* gaseous ClO2, name: chlorine dioxide: G0W0@ωB97X-D3(BJ)//ωB97X-D3(BJ) (remark: not checked against measurements) vertical ionization energy from occupied level 13 (counted from the HOMO, degenerate levels as one) 32.4 eV, vertical ionization energy from occupied level 14 (counted from the HOMO, degenerate levels as one) 33.1 eV, vertical ionization energy from occupied level 15 (counted from the HOMO, degenerate levels as one) 36.6 eV
* gaseous Co(acac)3, name: tris(acetylacetonato)cobalt: G0W0@ωB97X-D3(BJ)//ωB97X-D3(BJ) (remark: not checked against measurements) vertical ionization energy from occupied level 13 (counted from the HOMO, degenerate levels as one) 13.4 eV, vertical ionization energy from occupied level 14 (counted from the HOMO, degenerate levels as one) 13.9 eV, vertical ionization energy from occupied level 15 (counted from the HOMO, degenerate levels as one) 14.1 eV, vertical ionization energy from occupied level 16 (counted from the HOMO, degenerate levels as one) 14.2 eV, vertical ionization energy from occupied level 17 (counted from the HOMO, degenerate levels as one) 14.7 eV, vertical ionization energy from occupied level 18 (counted from the HOMO, degenerate levels as one) 14.7 eV
* gaseous Rh(allyl)2, name: bis(allyl)rhodium: G0W0@ωB97X-D3(BJ)//ωB97X-D3(BJ) (remark: not checked against measurements) vertical ionization energy from occupied level 13 (counted from the HOMO, degenerate levels as one) 13.2 eV, vertical ionization energy from occupied level 14 (counted from the HOMO, degenerate levels as one) 13.8 eV, vertical ionization energy from occupied level 15 (counted from the HOMO, degenerate levels as one) 14.6 eV, vertical ionization energy from occupied level 16 (counted from the HOMO, degenerate levels as one) 16.2 eV, vertical ionization energy from occupied level 17 (counted from the HOMO, degenerate levels as one) 18.5 eV, vertical ionization energy from occupied level 18 (counted from the HOMO, degenerate levels as one) 21.5 eV
* gaseous TiCl2(OEt), name: dichloro(ethoxo)titanium: G0W0@ωB97X-D3(BJ)//ωB97X-D3(BJ) (remark: not checked against measurements) vertical ionization energy from occupied level 13 (counted from the HOMO, degenerate levels as one) 16.7 eV, vertical ionization energy from occupied level 14 (counted from the HOMO, degenerate levels as one) 16.9 eV, vertical ionization energy from occupied level 15 (counted from the HOMO, degenerate levels as one) 21.0 eV, vertical ionization energy from occupied level 16 (counted from the HOMO, degenerate levels as one) 24.1 eV, vertical ionization energy from occupied level 17 (counted from the HOMO, degenerate levels as one) 24.6 eV, vertical ionization energy from occupied level 18 (counted from the HOMO, degenerate levels as one) 31.0 eV
* gaseous HfCl4(SMe2), name: tetrachloro(dimethyl sulfide)hafnium: G0W0@ωB97X-D3(BJ)//ωB97X-D3(BJ) (remark: not checked against measurements) vertical ionization energy from occupied level 13 (counted from the HOMO, degenerate levels as one) 20.7 eV, vertical ionization energy from occupied level 14 (counted from the HOMO, degenerate levels as one) 23.8 eV, vertical ionization energy from occupied level 15 (counted from the HOMO, degenerate levels as one) 24.2 eV, vertical ionization energy from occupied level 16 (counted from the HOMO, degenerate levels as one) 24.6 eV, vertical ionization energy from occupied level 17 (counted from the HOMO, degenerate levels as one) 26.2 eV
* gaseous SiCl3(hmds), name: (bis(trimethylsilyl)amino)trichlorosilane: G0W0@ωB97X-D3(BJ)//ωB97X-D3(BJ) vertical ionization energy from occupied level 13 (counted from the HOMO, degenerate levels as one) 15.1 eV, vertical ionization energy from occupied level 14 (counted from the HOMO, degenerate levels as one) 15.7 eV, vertical ionization energy from occupied level 15 (counted from the HOMO, degenerate levels as one) 16.8 eV, vertical ionization energy from occupied level 16 (counted from the HOMO, degenerate levels as one) 17.6 eV
* gaseous Ti(MeCp)H3, name: trihydrido(methylcyclopentadienyl)titanium: G0W0@ωB97X-D3(BJ)//ωB97X-D3(BJ) (remark: not checked against measurements) vertical ionization energy from occupied level 13 (counted from the HOMO, degenerate levels as one) 18.6 eV, vertical ionization energy from occupied level 14 (counted from the HOMO, degenerate levels as one) 21.9 eV, vertical ionization energy from occupied level 15 (counted from the HOMO, degenerate levels as one) 23.0 eV, vertical ionization energy from occupied level 16 (counted from the HOMO, degenerate levels as one) 24.4 eV, vertical ionization energy from occupied level 17 (counted from the HOMO, degenerate levels as one) 27.6 eV
* gaseous SiMe(OMe)2, name: dimethoxo(methyl)silicon: G0W0@ωB97X-D3(BJ)//ωB97X-D3(BJ) (remark: not checked against measurements) vertical ionization energy from occupied level 13 (counted from the HOMO, degenerate levels as one) 15.9 eV, vertical ionization energy from occupied level 14 (counted from the HOMO, degenerate levels as one) 16.4 eV, vertical ionization energy from occupied level 15 (counted from the HOMO, degenerate levels as one) 17.7 eV, vertical ionization energy from occupied level 16 (counted from the HOMO, degenerate levels as one) 22.3 eV, vertical ionization energy from occupied level 17 (counted from the HOMO, degenerate levels as one) 22.4 eV, vertical ionization energy from occupied level 18 (counted from the HOMO, degenerate levels as one) 23.1 eV
* gaseous Rh(CO)(PH3), name: carbonyl(phosphine)rhodium: G0W0@ωB97X-D3(BJ)//ωB97X-D3(BJ) (remark: not checked against measurements) vertical ionization energy from occupied level 13 (counted from the HOMO, degenerate levels as one) 21.7 eV, vertical ionization energy from occupied level 14 (counted from the HOMO, degenerate levels as one) 34.6 eV
* gaseous Zr(SiH3)(NMe2)3, name: tris(dimethylamido)(silyl)zirconium: G0W0@ωB97X-D3(BJ)//ωB97X-D3(BJ) (remark: not checked against measurements) vertical ionization energy from occupied level 13 (counted from the HOMO, degenerate levels as one) 19.9 eV, vertical ionization energy from occupied level 14 (counted from the HOMO, degenerate levels as one) 23.0 eV, vertical ionization energy from occupied level 15 (counted from the HOMO, degenerate levels as one) 27.1 eV, vertical ionization energy from occupied level 16 (counted from the HOMO, degenerate levels as one) 35.8 eV